Ti2ZnSn in I4/mmm | r2SCAN meta-GGA | electric field gradient (EFG) Vzz at titanium nuclei 3.46 ×10²¹ V/m² | EFG asymmetry parameter η at the Ti site 0.00 | size of the Ti NMR quadrupolar coupling CQ 20.7 MHz | highest NQR transition frequency for Ti 4.43 MHz | electric field gradient (EFG) Vzz at zinc nuclei -6.56 ×10²¹ V/m² | EFG asymmetry parameter η at the Zn site 0.00
Y8As3NSe4 in R-3m | r2SCAN meta-GGA | ρ × λ (worst axis) 30.4 ×10⁻¹⁶ Ω m²
CuAuAl2Te4 in Pmn21 | r2SCAN+rVV10 shifted to the HSE06 gap | refractive index along the a axis at 589 nm 3.22 | index of refraction for b-polarized light (589 nm) 3.37 | RI at 589 nm (along c) 3.42
Rb2ScUSe4 in P2/m | HSE06 hybrid DFT | calculated bandgap energy 0.67 eV
Mg6Pd5Pt in Cmmm | r2SCAN meta-GGA | ε2^inter(3 eV) 7.3 | ε2^inter(5 eV) 4.1
Ba8Ag3Au in R-3m | r2SCAN+rVV10 | first-neighbor distance r(Ba–Au) 3.26 Å | first-neighbor distance r(Ba–Ag) 3.32 Å
Ag8Ga6Sn in R-3 | r2SCAN meta-GGA | bare Drude plasma energy 6.00 eV | smallest eigenvalue of the unscreened plasma frequency tensor 5.92 eV | lowest plasmon energy 10.36 eV | plasmonic figure of merit −ε′/ε″ at 633 nm 1.3 | solar absorptance αs (opaque) 19 % | daylight transmission at 10 nm thickness 19 %
Hf2AlC in R-3m | r2SCAN meta-GGA | first-neighbor distance r(Hf–C) 2.26 Å | first-neighbor distance r(Hf–Al) 3.00 Å